Relaxed structures from a DFT study of Ca on Al's site next to Ca on Al's site in AlN (P63mc)

They can include metastable forms and reference structures, such as a clean host or a free molecule. Learned potentials proposed many of the starting structures, and made any amorphous part.

A periodic cell (Al148Ca2N150, charge +1, net moment 3 μB), relaxed in HSE06:
300
Lattice="15.5237 0 0 -7.7618 13.4439 0 0 0 14.9044" pbc="T T T"
Al 9.314 1.797 0
Al 1.563 9.86 0.041
Al -3.112 12.555 -0.001
N 0.006 1.793 1.89
N 3.105 1.791 1.892
N 6.204 1.796 1.886
N 9.315 1.793 1.897
N 12.424 1.796 1.89
N -1.556 4.467 1.887
N 1.554 4.469 1.89
N 4.659 4.466 1.879
N 7.763 4.479 1.891
N 10.866 4.479 1.893
N -0.015 7.125 1.855
N 3.111 7.15 1.891
N -3.109 7.166 1.892
N 6.219 7.161 1.881
N 9.315 7.169 1.891
N -4.666 9.865 1.885
N -1.595 9.873 1.861
N 4.68 9.867 1.9
N 7.782 9.869 1.878
N -6.204 12.553 1.893
N -3.11 12.552 1.898
N -0.025 12.565 1.875
N 3.123 12.571 1.868
N 6.227 12.559 1.888
N 1.547 9.846 2.023
Al -0.077 8.915 2.322
Al 6.249 8.952 2.442
Al 4.666 11.678 2.444
Al 1.556 0.899 2.476
Al 4.657 0.902 2.477
Al 7.754 0.912 2.479
Al 10.873 0.911 2.484
Al 13.977 0.906 2.474
Al 0.001 3.581 2.474
Al 3.109 3.581 2.476
Al 6.211 3.582 2.475
Al 9.313 3.586 2.48
Al 12.416 3.581 2.476
Al -1.569 6.249 2.464
Al 4.676 6.249 2.462
Al 1.549 6.258 2.454
Al 7.767 6.267 2.478
Al 10.86 6.268 2.478
Al 3.176 8.919 2.506
Al -3.132 8.958 2.459
Al 9.318 8.96 2.47
Al -4.658 11.655 2.476
Al -1.558 11.66 2.468
Al 1.554 11.738 2.461
Al 7.772 11.656 2.472
N -0.403 8.73 4.234
N 4.713 6.21 4.344
N 6.308 8.947 4.331
N 4.671 11.692 4.341
N 1.553 11.929 4.303
N 1.556 0.899 4.375
N 4.656 0.9 4.378
N 10.894 0.949 4.383
N 13.982 0.912 4.373
N 7.737 0.955 4.372
N -0.001 3.584 4.374
N 3.108 3.582 4.377
N 6.217 3.582 4.369
N 9.315 3.592 4.377
N 12.415 3.588 4.375
N -1.594 6.23 4.368
N 1.535 6.269 4.351
N 7.773 6.266 4.377
N 10.858 6.267 4.377
N 3.345 8.835 4.406
N -3.163 8.946 4.361
N 9.328 8.955 4.367
N -1.542 11.648 4.38
N -4.652 11.653 4.379
N 7.773 11.657 4.375
Ca 1.423 9.822 4.737
Al 4.789 9.886 4.806
Al 3.164 7.057 4.94
Al 6.22 7.161 4.941
Al 7.804 9.865 4.949
Al 3.119 12.606 4.948
Al 6.228 12.57 4.944
Al 0.01 1.795 4.961
Al 3.105 1.792 4.965
Al 6.197 1.813 4.968
Al 9.314 1.804 4.956
Al 12.435 1.809 4.966
Al -1.563 4.446 4.968
Al 1.556 4.464 4.966
Al 4.675 4.453 4.968
Al 7.762 4.477 4.96
Al 10.863 4.478 4.962
Al -0.042 7.028 4.995
Al -3.127 7.155 4.965
Al 9.313 7.166 4.96
Al -4.686 9.867 4.964
Al -1.704 9.891 4.99
Al -6.202 12.558 4.962
Al -3.108 12.563 4.965
Al -0.008 12.629 4.956
N 5.041 10.083 6.722
N 3.103 6.91 6.785
N 0.006 1.791 6.859
N 3.105 1.785 6.861
N 6.202 1.795 6.866
N 9.314 1.795 6.864
N 12.426 1.797 6.868
N 1.527 4.436 6.861
N 4.681 4.429 6.864
N -1.557 4.474 6.865
N 7.763 4.478 6.862
N 10.867 4.48 6.862
N -3.108 7.167 6.865
N -0.007 7.163 6.875
N 6.2 7.174 6.856
N 9.312 7.17 6.862
N -4.66 9.864 6.861
N -1.61 9.864 6.864
N 7.816 9.873 6.853
N -3.105 12.549 6.863
N 3.108 12.548 6.873
N -6.199 12.554 6.86
N -0.036 12.598 6.861
N 6.247 12.588 6.85
N 1.218 10.041 7
Ca 3.175 9.017 7.275
Al 3.105 3.576 7.446
Al 9.315 3.589 7.449
Al 7.762 6.263 7.446
Al 1.557 0.899 7.45
Al 4.655 0.9 7.452
Al 7.748 0.933 7.46
Al 10.868 0.922 7.455
Al 13.986 0.928 7.457
Al -0.009 3.569 7.458
Al 6.219 3.572 7.46
Al 12.413 3.587 7.456
Al 1.553 6.216 7.463
Al 4.661 6.209 7.451
Al -1.57 6.253 7.468
Al 10.859 6.266 7.451
Al -0.147 8.919 7.55
Al 6.343 8.928 7.483
Al -3.144 8.951 7.47
Al 9.34 8.955 7.459
Al -4.655 11.658 7.452
Al -1.56 11.666 7.465
Al 7.783 11.665 7.451
Al 1.505 11.796 7.527
Al 4.7 11.786 7.492
N 1.551 0.896 9.346
N 4.657 0.896 9.348
N 3.102 3.584 9.346
N 9.313 3.587 9.345
N 12.415 3.586 9.349
N 7.756 6.277 9.343
N 10.863 6.274 9.346
N -4.658 11.65 9.347
N 7.762 11.652 9.346
N 7.759 0.902 9.356
N 10.867 0.898 9.352
N 13.972 0.897 9.35
N -0.006 3.581 9.353
N 6.211 3.585 9.355
N -1.557 6.271 9.359
N 1.545 6.27 9.362
N 4.654 6.272 9.352
N -0.028 8.947 9.411
N -3.112 8.962 9.359
N 6.206 8.966 9.353
N 9.311 8.962 9.35
N -1.551 11.648 9.362
N 1.55 11.679 9.399
N 4.658 11.658 9.362
N 3.096 8.981 9.521
Al 0.003 1.792 9.941
Al 3.104 1.793 9.933
Al 6.204 1.797 9.941
Al 9.312 1.799 9.939
Al 12.42 1.796 9.939
Al -1.556 4.474 9.941
Al 1.552 4.475 9.94
Al 4.654 4.479 9.937
Al 7.761 4.482 9.935
Al 10.863 4.481 9.936
Al -3.112 7.165 9.943
Al 6.201 7.163 9.943
Al 9.31 7.167 9.935
Al -4.665 9.863 9.943
Al 7.765 9.864 9.948
Al -6.207 12.551 9.935
Al -3.11 12.552 9.938
Al -0.002 7.151 9.974
Al 3.1 7.176 9.963
Al -1.572 9.864 9.978
Al 1.541 9.867 9.988
Al 4.653 9.863 9.993
Al -0.013 12.563 9.97
Al 3.108 12.56 9.973
Al 6.22 12.555 9.951
N 0 1.791 11.833
N 3.104 1.791 11.828
N 6.207 1.793 11.834
N 9.314 1.795 11.832
N 12.419 1.793 11.831
N -1.555 4.477 11.833
N 1.55 4.475 11.834
N 4.656 4.479 11.833
N 7.762 4.482 11.829
N 10.864 4.481 11.83
N -3.111 7.168 11.834
N 6.208 7.172 11.837
N 9.312 7.169 11.829
N -4.662 9.861 11.833
N 7.763 9.861 11.837
N -6.21 12.549 11.829
N -3.109 12.55 11.83
N 6.213 12.552 11.839
N -0.003 7.167 11.867
N 3.103 7.157 11.865
N -1.562 9.86 11.866
N 1.528 9.871 11.883
N 4.673 9.871 11.879
N 3.106 12.549 11.862
N -0.005 12.554 11.857
Al 1.553 0.897 12.418
Al 4.654 0.899 12.418
Al 7.76 0.908 12.425
Al 10.866 0.906 12.424
Al 13.972 0.902 12.421
Al -0.001 3.582 12.418
Al 3.105 3.582 12.416
Al 6.209 3.586 12.415
Al 9.312 3.587 12.419
Al 12.415 3.584 12.418
Al -1.564 6.265 12.421
Al 1.556 6.261 12.429
Al 4.658 6.268 12.426
Al 7.761 6.272 12.417
Al 10.86 6.27 12.419
Al -3.119 8.957 12.423
Al 3.099 8.964 12.414
Al 6.217 8.961 12.436
Al 9.313 8.959 12.417
Al -4.66 11.654 12.419
Al -1.562 11.661 12.427
Al 4.666 11.66 12.443
Al 7.766 11.655 12.421
Al -0.006 8.964 12.454
Al 1.546 11.656 12.452
N 1.553 0.897 14.314
N 4.655 0.897 14.313
N 7.762 0.904 14.315
N 10.866 0.906 14.312
N 13.972 0.901 14.314
N -0.001 3.583 14.313
N 3.105 3.581 14.31
N 6.212 3.585 14.309
N 9.313 3.585 14.314
N 12.414 3.584 14.312
N -1.567 6.264 14.31
N 1.556 6.263 14.32
N 4.662 6.269 14.319
N 7.765 6.27 14.31
N 10.862 6.27 14.314
N -3.118 8.956 14.313
N 3.101 8.967 14.339
N 6.217 8.96 14.328
N 9.314 8.959 14.31
N -4.658 11.653 14.314
N -1.562 11.66 14.314
N 4.665 11.657 14.331
N 7.767 11.655 14.313
N -0.001 8.963 14.369
N 1.55 11.649 14.355
Al 0.002 1.793 14.899
Al 3.105 1.793 14.9
Al 6.207 1.796 14.897
Al 12.419 1.795 14.9
Al -1.557 4.471 14.896
Al 1.555 4.47 14.899
Al 4.658 4.474 14.893
Al 7.762 4.479 14.898
Al 10.864 4.479 14.9
Al -0.007 7.14 14.872
Al -3.113 7.164 14.897
Al 3.109 7.163 14.896
Al 6.216 7.162 14.895
Al 9.312 7.167 14.898
Al -4.666 9.861 14.895
Al -1.58 9.871 14.875
Al 4.664 9.861 14.9
Al 7.771 9.863 14.893
Al -6.207 12.552 14.901
Al -0.013 12.56 14.896
Al 3.113 12.563 14.892
Al 6.221 12.556 14.9

A periodic cell (Al148Ca2N150, net moment 2 μB), relaxed in HSE06:
300
Lattice="15.5237 0 0 -7.7618 13.4439 0 0 0 14.9044" pbc="T T T"
Al 9.315 1.796 0.001
Al 1.566 9.86 0.036
Al -3.113 12.555 0.001
N 0.003 1.791 1.892
N 3.104 1.791 1.895
N 6.203 1.797 1.888
N 9.316 1.793 1.898
N 12.425 1.796 1.89
N -1.556 4.468 1.889
N 1.553 4.467 1.891
N 4.658 4.465 1.879
N 7.763 4.48 1.892
N 10.866 4.48 1.895
N -0.015 7.126 1.855
N 3.11 7.146 1.877
N -3.11 7.166 1.895
N 6.218 7.165 1.88
N 9.314 7.17 1.892
N -4.669 9.864 1.887
N -1.597 9.874 1.862
N 4.68 9.867 1.875
N 7.775 9.867 1.879
N -6.208 12.551 1.895
N -3.112 12.552 1.9
N -0.028 12.567 1.872
N 3.128 12.571 1.863
N 6.223 12.555 1.888
N 1.546 9.85 2.012
Al -0.075 8.918 2.32
Al 1.553 0.897 2.48
Al 4.656 0.902 2.48
Al 7.754 0.913 2.482
Al 10.875 0.907 2.488
Al 13.975 0.898 2.479
Al 0 3.578 2.478
Al 3.109 3.581 2.48
Al 6.21 3.585 2.479
Al 9.312 3.586 2.484
Al 12.416 3.58 2.48
Al -1.568 6.25 2.468
Al 1.552 6.26 2.455
Al 4.676 6.253 2.463
Al 7.763 6.271 2.482
Al 10.858 6.269 2.481
Al 3.188 8.918 2.501
Al -3.134 8.96 2.464
Al 6.234 8.959 2.463
Al 9.309 8.962 2.476
Al -4.663 11.654 2.48
Al -1.558 11.661 2.47
Al 1.557 11.744 2.452
Al 4.665 11.663 2.463
Al 7.765 11.652 2.481
N -0.4 8.734 4.234
N 4.715 6.207 4.342
N 1.535 6.266 4.349
N 6.297 8.948 4.341
N 4.664 11.681 4.348
N 1.553 11.945 4.289
N 1.555 0.898 4.378
N 4.655 0.9 4.38
N 13.98 0.908 4.375
N 7.735 0.958 4.375
N 10.895 0.952 4.383
N -0.001 3.582 4.376
N 3.108 3.581 4.38
N 6.217 3.582 4.372
N 9.315 3.592 4.38
N 12.417 3.589 4.377
N -1.592 6.231 4.372
N 7.774 6.266 4.377
N 10.859 6.268 4.379
N 3.348 8.827 4.372
N -3.164 8.948 4.364
N 9.323 8.957 4.37
N -1.544 11.65 4.382
N -4.654 11.653 4.382
N 7.77 11.655 4.38
Ca 1.443 9.83 4.7
Al 3.169 7.069 4.94
Al 4.776 9.874 4.933
Al 0.006 1.791 4.967
Al 3.102 1.792 4.969
Al 6.197 1.814 4.972
Al 9.317 1.803 4.961
Al 12.437 1.807 4.971
Al -1.561 4.447 4.971
Al 1.557 4.465 4.968
Al 4.674 4.458 4.973
Al 7.762 4.481 4.964
Al 10.863 4.478 4.965
Al -0.036 7.033 4.995
Al -3.127 7.157 4.968
Al 6.218 7.168 4.952
Al 9.311 7.168 4.965
Al -4.692 9.866 4.97
Al -1.7 9.892 4.993
Al 7.789 9.861 4.972
Al -6.209 12.554 4.968
Al -3.11 12.562 4.969
Al -0.005 12.628 4.957
Al 3.124 12.601 4.954
Al 6.217 12.558 4.965
N 3.102 6.895 6.776
N 4.906 10.005 6.772
N 0.005 1.794 6.863
N 3.104 1.786 6.864
N 6.203 1.797 6.869
N 9.317 1.796 6.867
N 12.427 1.803 6.871
N 1.524 4.43 6.863
N 4.683 4.43 6.868
N -1.556 4.476 6.868
N 7.766 4.479 6.866
N 10.869 4.481 6.864
N -3.106 7.167 6.869
N -0.003 7.165 6.877
N 6.209 7.172 6.859
N 9.319 7.168 6.865
N -4.659 9.863 6.865
N -1.622 9.866 6.868
N 7.825 9.865 6.866
N 1.142 10.078 6.945
N -6.2 12.554 6.864
N -3.108 12.551 6.866
N -0.04 12.603 6.863
N 3.111 12.551 6.874
N 6.247 12.603 6.862
Ca 3.047 9.012 7.318
Al 3.107 3.578 7.447
Al 4.665 6.226 7.444
Al 7.758 6.276 7.446
Al 6.26 8.984 7.442
Al 4.716 11.689 7.446
Al 7.769 11.656 7.444
Al 1.553 0.898 7.451
Al 4.654 0.901 7.454
Al 7.75 0.936 7.462
Al 10.878 0.91 7.455
Al 13.984 0.917 7.459
Al -0.009 3.566 7.46
Al 6.221 3.577 7.461
Al 9.316 3.589 7.451
Al 12.414 3.586 7.458
Al 1.56 6.208 7.46
Al -1.567 6.254 7.47
Al 10.859 6.266 7.454
Al -0.159 8.921 7.549
Al -3.151 8.952 7.474
Al 9.327 8.957 7.461
Al -4.66 11.656 7.453
Al -1.561 11.668 7.468
Al 1.513 11.802 7.52
N 1.552 0.897 9.349
N 3.103 3.584 9.348
N 9.315 3.587 9.348
N 7.761 6.275 9.346
N 10.865 6.273 9.35
N -4.657 11.651 9.35
N 7.764 11.654 9.347
N 4.657 0.896 9.351
N 7.759 0.904 9.358
N 10.868 0.901 9.354
N 13.973 0.904 9.356
N -0.005 3.582 9.356
N 6.213 3.585 9.357
N 12.416 3.588 9.353
N -1.556 6.271 9.362
N 1.545 6.268 9.363
N 4.654 6.272 9.352
N -0.032 8.947 9.412
N -3.113 8.961 9.364
N 6.211 8.966 9.351
N 9.318 8.96 9.356
N -1.551 11.649 9.365
N 1.549 11.679 9.396
N 4.661 11.66 9.356
N 3.083 8.975 9.567
Al 0.002 1.791 9.942
Al 3.103 1.794 9.934
Al 6.205 1.798 9.942
Al 9.316 1.798 9.938
Al 12.421 1.795 9.938
Al -1.555 4.474 9.943
Al 1.552 4.475 9.94
Al 4.656 4.483 9.935
Al 7.762 4.485 9.935
Al 10.864 4.481 9.938
Al -3.112 7.165 9.945
Al 6.203 7.175 9.929
Al 9.31 7.168 9.936
Al -4.667 9.863 9.945
Al 7.759 9.86 9.933
Al -6.211 12.549 9.933
Al -3.111 12.552 9.939
Al 6.214 12.551 9.936
Al 0 7.153 9.974
Al 3.103 7.173 9.971
Al -1.573 9.863 9.979
Al 1.535 9.871 10
Al 4.655 9.863 9.968
Al -0.009 12.563 9.967
Al 3.118 12.554 9.958
N 0.001 1.792 11.836
N 3.104 1.791 11.831
N 6.206 1.793 11.835
N 9.313 1.796 11.832
N 12.419 1.794 11.833
N -1.555 4.478 11.836
N 1.549 4.473 11.835
N 4.657 4.476 11.832
N 7.763 4.482 11.831
N 10.865 4.481 11.833
N -3.111 7.168 11.837
N 6.209 7.17 11.831
N 9.314 7.169 11.831
N -4.661 9.862 11.837
N 7.766 9.861 11.831
N -6.209 12.55 11.83
N -3.11 12.55 11.833
N 6.214 12.554 11.832
N 3.103 7.147 11.872
N -0.004 7.167 11.869
N -1.564 9.86 11.868
N 1.518 9.876 11.892
N 4.676 9.872 11.87
N 3.104 12.55 11.855
N -0.006 12.556 11.857
Al 1.553 0.896 12.419
Al 4.654 0.899 12.419
Al 7.76 0.908 12.424
Al 10.866 0.903 12.42
Al 13.972 0.898 12.418
Al -0.001 3.581 12.42
Al 3.105 3.582 12.416
Al 6.21 3.587 12.415
Al 9.312 3.587 12.42
Al 12.415 3.583 12.42
Al -1.563 6.265 12.423
Al 1.555 6.259 12.431
Al 4.662 6.267 12.423
Al 7.759 6.274 12.415
Al 10.859 6.27 12.421
Al -3.121 8.958 12.425
Al 3.101 8.966 12.393
Al 6.216 8.962 12.422
Al 9.31 8.961 12.415
Al -4.661 11.655 12.42
Al -1.562 11.662 12.427
Al 4.667 11.658 12.429
Al 7.763 11.653 12.415
Al -0.009 8.964 12.458
Al 1.548 11.66 12.451
N 1.553 0.896 14.315
N 4.655 0.898 14.315
N 7.762 0.906 14.314
N 10.865 0.907 14.31
N 13.972 0.899 14.313
N -0.002 3.582 14.315
N 3.105 3.58 14.311
N 6.212 3.585 14.309
N 9.313 3.586 14.316
N 12.414 3.584 14.314
N -1.568 6.263 14.312
N 1.552 6.26 14.32
N 4.665 6.268 14.316
N 7.765 6.27 14.31
N 10.862 6.27 14.316
N -3.12 8.956 14.315
N 3.099 8.966 14.324
N 6.218 8.959 14.315
N 9.313 8.959 14.31
N -4.659 11.653 14.316
N -1.563 11.661 14.314
N 4.665 11.659 14.318
N 7.765 11.654 14.309
N -0.004 8.963 14.371
N 1.55 11.652 14.354
Al 0 1.79 14.901
Al 3.104 1.792 14.902
Al 6.207 1.797 14.9
Al 12.42 1.793 14.901
Al -1.557 4.471 14.898
Al 1.554 4.469 14.901
Al 4.659 4.475 14.895
Al 7.761 4.481 14.9
Al 10.863 4.479 14.903
Al -0.007 7.139 14.874
Al -3.114 7.164 14.9
Al 3.11 7.165 14.887
Al 6.215 7.167 14.895
Al 9.31 7.169 14.899
Al -4.669 9.861 14.897
Al -1.582 9.872 14.877
Al 4.665 9.861 14.886
Al 7.764 9.862 14.894
Al -6.212 12.549 14.903
Al -0.013 12.561 14.895
Al 3.118 12.561 14.89
Al 6.217 12.551 14.9

A periodic cell (Al148Ca2N150, charge -1, net moment 1 μB), relaxed in HSE06:
300
Lattice="15.5237 0 0 -7.7618 13.4439 0 0 0 14.9044" pbc="T T T"
Al 3.105 1.792 0
Al 9.315 1.796 0.004
Al 12.42 1.795 -0.001
Al -1.554 4.479 -0.001
Al 1.553 4.474 -0.001
Al 10.866 4.482 0.002
Al -3.107 7.168 0.004
Al 1.559 9.855 0.05
Al -6.209 12.548 0
Al -3.109 12.55 0.004
Al 6.216 12.551 -0.001
N 0.003 1.791 1.892
N 3.104 1.79 1.896
N 6.203 1.796 1.888
N 9.315 1.795 1.899
N 12.425 1.798 1.891
N -1.554 4.473 1.891
N 1.553 4.466 1.89
N 4.659 4.463 1.879
N 7.763 4.48 1.893
N 10.867 4.481 1.897
N -0.01 7.137 1.862
N 3.112 7.142 1.872
N -3.106 7.168 1.899
N 6.22 7.164 1.881
N 9.316 7.17 1.893
N -4.663 9.863 1.888
N -1.584 9.874 1.869
N 4.685 9.867 1.872
N 7.779 9.867 1.879
N -6.208 12.55 1.896
N -3.112 12.552 1.899
N -0.029 12.569 1.869
N 3.129 12.573 1.862
N 6.223 12.555 1.89
N 1.56 9.855 1.994
Al 1.552 0.896 2.482
Al 4.656 0.899 2.484
Al 7.755 0.908 2.485
Al 10.875 0.906 2.489
Al 13.974 0.899 2.481
Al -0.001 3.582 2.481
Al 3.107 3.583 2.483
Al 6.21 3.583 2.481
Al 9.314 3.587 2.487
Al 12.42 3.585 2.485
Al -1.557 6.262 2.489
Al 1.547 6.266 2.462
Al 4.673 6.254 2.464
Al 7.765 6.272 2.485
Al 10.865 6.273 2.487
Al -0.067 8.922 2.457
Al 3.179 8.92 2.5
Al -3.118 8.963 2.485
Al 6.235 8.959 2.464
Al 9.316 8.964 2.481
Al -4.659 11.651 2.484
Al -1.555 11.653 2.48
Al 1.554 11.73 2.457
Al 4.661 11.661 2.462
Al 7.765 11.651 2.483
N 4.721 6.196 4.341
N 1.53 6.258 4.349
N -0.283 8.802 4.281
N 6.309 8.947 4.341
N 4.66 11.679 4.349
N 1.55 11.978 4.281
N 1.553 0.896 4.38
N 4.652 0.898 4.384
N 13.979 0.905 4.377
N 7.731 0.965 4.376
N 10.898 0.962 4.384
N -0.004 3.574 4.377
N 3.104 3.578 4.382
N 6.217 3.58 4.373
N 9.316 3.594 4.382
N 12.417 3.586 4.38
N -1.593 6.214 4.384
N 7.776 6.266 4.38
N 10.86 6.268 4.382
N 3.389 8.799 4.355
N -3.179 8.956 4.376
N 9.322 8.959 4.373
N -4.661 11.655 4.383
N -1.552 11.651 4.385
N 7.768 11.656 4.382
Ca 1.535 9.869 4.8
Al 3.163 7.056 4.927
Al 6.216 7.167 4.949
Al -1.627 9.833 4.949
Al 4.785 9.866 4.927
Al -0.015 12.625 4.949
Al 0.004 1.79 4.968
Al 3.1 1.79 4.97
Al 6.193 1.812 4.972
Al 9.315 1.803 4.96
Al 12.438 1.812 4.972
Al -1.559 4.456 4.972
Al 1.547 4.474 4.966
Al 4.672 4.452 4.973
Al 7.761 4.481 4.965
Al 10.868 4.481 4.965
Al -0.05 7.124 4.951
Al -3.113 7.165 4.96
Al 9.315 7.171 4.965
Al -4.682 9.863 4.972
Al 7.795 9.861 4.973
Al -3.106 12.549 4.969
Al -6.209 12.553 4.97
Al 3.12 12.614 4.951
Al 6.213 12.556 4.966
N 3.103 6.873 6.767
N 4.914 10.009 6.767
N 0.004 1.791 6.866
N 3.103 1.783 6.867
N 6.201 1.797 6.871
N 9.316 1.798 6.869
N 12.427 1.804 6.874
N 1.522 4.422 6.864
N 4.684 4.422 6.869
N -1.558 4.469 6.874
N 7.765 4.48 6.867
N 10.868 4.481 6.866
N -3.108 7.166 6.869
N -0.006 7.16 6.874
N 6.207 7.172 6.859
N 9.318 7.168 6.867
N -4.665 9.865 6.871
N -1.624 9.863 6.86
N 7.827 9.865 6.869
N -6.202 12.554 6.867
N -3.11 12.551 6.869
N -0.039 12.608 6.86
N 3.111 12.559 6.874
N 6.246 12.604 6.864
N 1.181 10.073 7.035
Ca 3.083 8.976 7.335
Al 3.104 3.577 7.445
Al 1.547 6.208 7.443
Al 4.664 6.216 7.439
Al 7.758 6.277 7.445
Al 6.263 8.986 7.439
Al 4.712 11.69 7.443
Al 7.768 11.657 7.445
Al 1.552 0.897 7.452
Al 4.654 0.897 7.452
Al 7.748 0.934 7.458
Al 10.878 0.913 7.455
Al 13.983 0.917 7.46
Al -0.012 3.565 7.46
Al 6.222 3.574 7.462
Al 9.317 3.591 7.45
Al 12.414 3.588 7.459
Al -1.561 6.256 7.455
Al 10.863 6.269 7.45
Al -0.162 8.918 7.53
Al -3.144 8.956 7.458
Al 9.33 8.958 7.462
Al -4.659 11.654 7.452
Al -1.558 11.655 7.45
Al 1.51 11.814 7.53
N 3.104 3.583 9.348
N 9.314 3.588 9.35
N 7.76 6.275 9.347
N 10.864 6.273 9.35
N 7.764 11.654 9.348
N 1.552 0.897 9.351
N 4.657 0.897 9.351
N 7.759 0.906 9.357
N 10.869 0.904 9.356
N 13.973 0.904 9.358
N -0.006 3.58 9.358
N 6.213 3.585 9.358
N 12.415 3.588 9.355
N -1.557 6.269 9.356
N 1.546 6.267 9.356
N 4.654 6.271 9.351
N -0.032 8.946 9.406
N -3.114 8.961 9.357
N 6.21 8.967 9.351
N 9.316 8.96 9.358
N -4.658 11.652 9.351
N -1.55 11.65 9.357
N 1.551 11.688 9.406
N 4.661 11.661 9.356
N 3.087 8.973 9.578
Al 0.002 1.792 9.943
Al 3.104 1.793 9.934
Al 6.205 1.798 9.941
Al 9.315 1.798 9.938
Al 12.421 1.797 9.94
Al -1.555 4.478 9.94
Al 1.551 4.477 9.936
Al 4.655 4.483 9.934
Al 7.762 4.486 9.935
Al 10.864 4.483 9.938
Al -3.109 7.167 9.938
Al 6.202 7.175 9.928
Al 9.311 7.168 9.935
Al -4.664 9.861 9.941
Al 7.76 9.86 9.934
Al -6.21 12.549 9.934
Al -3.108 12.55 9.935
Al 6.213 12.551 9.936
Al -0.001 7.153 9.962
Al 3.1 7.169 9.972
Al -1.573 9.862 9.967
Al 1.532 9.871 9.991
Al 4.656 9.865 9.972
Al -0.013 12.564 9.967
Al 3.12 12.557 9.962
N 0.002 1.792 11.837
N 3.104 1.791 11.831
N 6.206 1.794 11.835
N 9.314 1.797 11.833
N 12.42 1.796 11.835
N -1.554 4.479 11.835
N 1.549 4.473 11.833
N 4.658 4.476 11.832
N 7.763 4.482 11.832
N 10.865 4.482 11.834
N -3.109 7.169 11.833
N 6.21 7.17 11.83
N 9.314 7.169 11.832
N -4.659 9.861 11.835
N 7.767 9.861 11.832
N -6.208 12.549 11.831
N -3.109 12.55 11.83
N 6.215 12.555 11.833
N 3.103 7.145 11.872
N -0.003 7.167 11.857
N -1.564 9.861 11.856
N 1.52 9.878 11.883
N 4.678 9.874 11.872
N -0.008 12.557 11.856
N 3.107 12.552 11.857
Al 1.553 0.896 12.42
Al 4.655 0.897 12.42
Al 7.76 0.907 12.425
Al 10.867 0.905 12.423
Al 13.973 0.899 12.42
Al -0.001 3.583 12.42
Al 3.104 3.583 12.416
Al 6.21 3.587 12.416
Al 9.313 3.588 12.422
Al 12.417 3.586 12.422
Al -1.559 6.27 12.423
Al 1.551 6.262 12.432
Al 4.661 6.268 12.424
Al 7.761 6.275 12.416
Al 10.864 6.273 12.422
Al -3.115 8.959 12.425
Al -0.008 8.964 12.45
Al 3.098 8.967 12.391
Al 6.217 8.962 12.424
Al 9.313 8.962 12.416
Al -4.659 11.653 12.42
Al -1.561 11.657 12.427
Al 1.547 11.658 12.45
Al 4.667 11.659 12.432
Al 7.764 11.653 12.416
N 1.553 0.896 14.316
N 4.656 0.897 14.315
N 7.762 0.906 14.314
N 10.866 0.909 14.311
N 13.972 0.9 14.314
N -0.002 3.583 14.314
N 3.104 3.581 14.31
N 6.213 3.585 14.31
N 9.315 3.587 14.317
N 12.417 3.587 14.315
N -1.563 6.268 14.311
N 1.55 6.262 14.318
N 4.666 6.267 14.315
N 7.767 6.271 14.311
N 10.866 6.273 14.317
N -3.113 8.958 14.314
N -0.001 8.964 14.349
N 3.1 8.966 14.318
N 6.22 8.958 14.315
N 9.316 8.96 14.31
N -4.658 11.653 14.315
N -1.562 11.657 14.312
N 1.551 11.652 14.349
N 4.666 11.66 14.318
N 7.766 11.654 14.31
Al 0.001 1.793 14.903
Al 6.207 1.795 14.902
Al 4.658 4.476 14.896
Al 7.762 4.482 14.902
Al -0.005 7.156 14.893
Al 3.107 7.166 14.887
Al 6.215 7.167 14.897
Al 9.314 7.17 14.902
Al -4.66 9.86 14.902
Al -1.566 9.865 14.897
Al 4.662 9.859 14.887
Al 7.768 9.861 14.896
Al -0.012 12.557 14.897
Al 3.115 12.559 14.893
